When trigonal MgZn₂O₃ (P3̄m1) is calculated with DFT (r2SCAN), the unit cell dimension a is 3.006 Å, the c is 14.73 Å, the mass density is 5.850 g/cm^3 and the average nearest-neighbor distance is 2.120 Å.
When orthorhombic Cu₂O (Imma) is calculated with DFT (r2SCAN), the unit cell dimension a is 6.621 Å, the b-axis length is 7.476 Å, the c is 3.151 Å, the mass density is 6.093 g/cm^3 and the average nearest-neighbor distance is 1.862 Å. As measured, Cu2O (Pn-3m) has a density of 6.14 g/cm³ (298 K).
When post-perovskite MgSiO₃ (-3% equibiaxial strain in (001)) is calculated with hybrid DFT (HSE06), the unit cell dimension a is 2.599 Å, the b-axis length is 8.808 Å, the c is 6.726 Å, the mass density is 4.330 g/cm^3, the average nearest-neighbor distance is 1.815 Å and the shortest Si–X distance (X in the first shell) is 1.763 Å. In the lab, unstrained MgSiO3 (orthopyroxene, Pbca) shows a density of 3.198 g/cm³.
We ran DFT (r2SCAN) on Sc2FeVO6 (R3) and found that its unit cell dimension a is 5.196 Å, its c is 13.95 Å, its mass density is 4.472 g/cm^3, its average nearest-neighbor distance is 1.985 Å, its shortest O–X distance (X in the first shell) is 1.958 Å and its maximum distance from O to its first-shell neighbors is 2.197 Å.
We ran DFT (PBEsol) on tetragonal FeZn₂ (I4/mmm) (FM configuration) and found that its unit cell dimension a is 2.573 Å, its c is 11.47 Å, its mass density is 8.160 g/cm^3 and its average nearest-neighbor distance is 2.573 Å.
When rhombohedral CaSn₂Bi₂ (R3̄m) (-1% equibiaxial strain in (101̄0)) is calculated with DFT (r2SCAN), the unit cell dimension a is 4.550 Å, the c is 27.14 Å, the mass density is 7.182 g/cm^3, the average nearest-neighbor distance is 3.079 Å, the shortest Bi–X distance (X in the first shell) is 3.032 Å and the maximum distance from Bi to its first-shell neighbors is 3.277 Å.
We ran DFT (r2SCAN) on monoclinic SrTiN₂O₈ (C2/c) and found that its unit cell dimension a is 16.28 Å, its b-axis length is 4.824 Å, its c is 7.771 Å, its mass density is 3.504 g/cm^3, its average nearest-neighbor distance is 1.505 Å and its ∠(a, c) of the conventional cell is 115.1 °.
We ran r²SCAN+D3(BJ) on trigonal NbSn₄S₆Se₄ (P3m1) and found that its unit cell dimension a is 3.668 Å, its c is 30.23 Å, its mass density is 5.072 g/cm^3, its average nearest-neighbor distance is 2.596 Å, its shortest Nb–X distance (X in the first shell) is 2.523 Å and its maximum distance from Nb to its first-shell neighbors is 2.647 Å.
We ran r²SCAN+D3(BJ) on triclinic PdSe₂Br₆ (P1̄) and found that its unit cell dimension a is 4.593 Å, its b-axis length is 7.124 Å, its c is 8.900 Å, its mass density is 4.471 g/cm^3 and its average nearest-neighbor distance is 2.375 Å.
When orthorhombic MnPt₂ (Pnma) is calculated with DFT (PBEsol), the unit cell dimension a is 5.454 Å, the b-axis length is 3.868 Å, the c is 8.138 Å, the mass density is 17.22 g/cm^3 and the average nearest-neighbor distance is 2.673 Å.
We ran DFT (r2SCAN) on tetragonal ordered AlZrTe₀.₅Se₀.₅ (P4mm) (+2% equibiaxial strain in (110)) and found that its unit cell dimension a is 4.538 Å, its c is 6.483 Å, its mass density is 5.516 g/cm^3, its average nearest-neighbor distance is 2.720 Å, its shortest Se–X distance (X in the first shell) is 2.599 Å and its maximum distance from Se to its first-shell neighbors is 3.289 Å.
When Hf2Te (C2/m) (+1% biaxial strain in the (001) plane) is calculated with DFT (r2SCAN), the unit cell dimension a is 15.39 Å, the b-axis length is 3.789 Å, the c is 10.03 Å, the mass density is 11.01 g/cm^3, the average nearest-neighbor distance is 2.932 Å and the shortest Hf–X distance (X in the first shell) is 2.897 Å.
When Co4CuAl5 (R-3m) (+3% biaxial strain in the (0001) plane) is calculated with DFT (r2SCAN), the unit cell dimension a is 4.145 Å, the c is 24.44 Å, the mass density is 5.949 g/cm^3, the average nearest-neighbor distance is 2.415 Å, the shortest Co–X distance (X in the first shell) is 2.400 Å and the maximum distance from Co to its first-shell neighbors is 2.914 Å.
We ran DFT (r2SCAN) on orthorhombic MnFe₈Ni₃ (Pmmm) (pressurized to 7.5 GPa) and found that its unit cell dimension a is 3.975 Å, its b-axis length is 3.999 Å, its c is 8.509 Å, its mass density is 8.322 g/cm^3, its average nearest-neighbor distance is 2.434 Å and its shortest Ni–X distance (X in the first shell) is 2.434 Å.
When orthorhombic W₂Ru₅Ni (Amm2) is calculated with DFT (r2SCAN), the unit cell dimension a is 4.299 Å, the b-axis length is 5.442 Å, the c is 9.353 Å, the mass density is 14.14 g/cm^3, the average nearest-neighbor distance is 2.649 Å and the shortest Ni–X distance (X in the first shell) is 2.629 Å.
When monoclinic La₃Pd₂Ge₄ (C2/m) (+0.5% [010] uniaxial strain) is calculated with DFT (r2SCAN), the unit cell dimension a is 11.44 Å, the b-axis length is 4.355 Å, the c is 8.589 Å, the mass density is 7.284 g/cm^3, the average nearest-neighbor distance is 2.727 Å and the shortest La–X distance (X in the first shell) is 3.232 Å.
When MnAu5Al (P4/mmm) is calculated with DFT (PBEsol), the unit cell dimension a is 4.209 Å, the c is 6.784 Å, the mass density is 14.74 g/cm^3 and the average nearest-neighbor distance is 2.652 Å.
When orthorhombic PtPd₂Al (Fmmm) (+2% [100] uniaxial strain) is calculated with DFT (r2SCAN), the unit cell dimension a is 7.715 Å, the b-axis length is 7.637 Å, the c is 7.978 Å, the mass density is 12.29 g/cm^3, the average nearest-neighbor distance is 2.564 Å and the shortest Pd–X distance (X in the first shell) is 2.521 Å.
When trigonal LuAgMo₂O₈ (P3̄m1) (pressurized to 5 GPa) is calculated with hybrid DFT (HSE06), the unit cell dimension a is 5.844 Å, the c is 6.292 Å, the mass density is 5.378 g/cm^3, the average nearest-neighbor distance is 1.836 Å, the shortest Ag–X distance (X in the first shell) is 2.481 Å and the maximum distance from Ag to its first-shell neighbors is 2.481 Å.
We ran DFT (r2SCAN) on Zr3Ga3Al2 (Pmmm) (+0.75% biaxial strain in the (100) plane) and found that its unit cell dimension a is 3.997 Å, its b-axis length is 4.235 Å, its c is 8.651 Å, its mass density is 6.086 g/cm^3, its average nearest-neighbor distance is 2.842 Å and its shortest Ga–X distance (X in the first shell) is 2.780 Å.
When tetragonal In₂GaBAs₄ (I4̄2m) is calculated with DFT (r2SCAN), the unit cell dimension a is 5.628 Å, the c is 11.50 Å, the mass density is 5.560 g/cm^3 and the average nearest-neighbor distance is 2.301 Å.
When tetragonal ordered HfIrCoIn₀.₅Ga₀.₅ (P4̄m2) (P4̄m2 ordering, 67% unlike pairs) is calculated with DFT (PBEsol), the unit cell dimension a is 4.181 Å, the c is 6.891 Å, the mass density is 14.39 g/cm^3 and the average nearest-neighbor distance is 2.680 Å.
When trigonal Sc₃TeS₂ (P3̄m1) (-2.25% equibiaxial strain in (0001)) is calculated with r²SCAN+D3(BJ), the unit cell dimension a is 3.674 Å, the c is 22.25 Å, the mass density is 4.171 g/cm^3, the average nearest-neighbor distance is 2.656 Å, the shortest Te–X distance (X in the first shell) is 2.860 Å and the maximum distance from Te to its first-shell neighbors is 2.946 Å.
We ran DFT (r2SCAN) on hexagonal CuIn₆Sb₂ (P6̄2m) (P6̄2m ordering, 50% unlike pairs) and found that its unit cell dimension a is 7.841 Å, its c is 4.317 Å, its mass density is 7.195 g/cm^3 and its average nearest-neighbor distance is 2.916 Å.
When rhombohedral PbBi₂S₄ (R3̄m) (-1% equibiaxial strain in (0001)) is calculated with r²SCAN+rVV10, the unit cell dimension a is 4.023 Å, the c is 38.84 Å, the mass density is 6.896 g/cm^3, the average nearest-neighbor distance is 2.816 Å, the shortest S–X distance (X in the first shell) is 2.723 Å and the maximum distance from S to its first-shell neighbors is 2.979 Å. Experiment gives unstrained PbBi2S4 (galenabismuthite, Pnma) a density of 7.04 g/cm³ (298 K).
When TiRu7 (Fm-3m) is calculated with DFT (r2SCAN), the unit cell dimension a is 7.615 Å, the mass density is 11.36 g/cm^3 and the average nearest-neighbor distance is 2.692 Å.
When Ga3Al2AsNP3 (C2221) is calculated with DFT (r2SCAN), the unit cell dimension a is 5.312 Å, the b-axis length is 26.09 Å, the c is 5.312 Å, the mass density is 4.014 g/cm^3, the average nearest-neighbor distance is 2.170 Å and the shortest As–X distance (X in the first shell) is 2.445 Å.
When monoclinic SrCo₂NiF₈ (P2/m) is calculated with DFT (PBEsol) (remark: not the ground state), the unit cell dimension a is 4.829 Å, the b-axis length is 6.574 Å, the c is 4.877 Å, the mass density is 4.465 g/cm^3, the average nearest-neighbor distance is 2.043 Å and the ∠(a, c) of the conventional cell is 91.81 °.
When tetragonal Ba₂CuNi₃P₈ (P4̄m2) is calculated with DFT (r2SCAN), the unit cell dimension a is 6.547 Å, the c is 5.811 Å, the mass density is 5.080 g/cm^3 and the average nearest-neighbor distance is 2.364 Å.
When trigonal MgZn₅S₃Te₃ (P3m1) (+0.75% [112̄0] uniaxial strain) is calculated with DFT (PBEsol), the unit cell dimension a is 4.085 Å, the c is 19.91 Å, the mass density is 4.766 g/cm^3, the average nearest-neighbor distance is 2.454 Å, the shortest Zn–X distance (X in the first shell) is 2.312 Å and the maximum distance from Zn to its first-shell neighbors is 2.635 Å.
We ran DFT (r2SCAN) on LiAg2F4 (Fd-3m) and found that its unit cell dimension a is 9.129 Å, its mass density is 5.215 g/cm^3 and its average nearest-neighbor distance is 2.021 Å.
When orthorhombic CuAgC₄N₆ (Amm2) (+2% equibiaxial strain in (001)) is calculated with DFT (r2SCAN), the unit cell dimension a is 32.51 Å, the b-axis length is 3.560 Å, the c is 5.850 Å, the mass density is 2.977 g/cm^3, the average nearest-neighbor distance is 1.313 Å and the shortest Ag–X distance (X in the first shell) is 2.032 Å.